Compound	Space group	Method	Net magnetic moment [μB per atom]
Cu₄SnTe₄	P4̄	r2SCAN+rVV10	0.0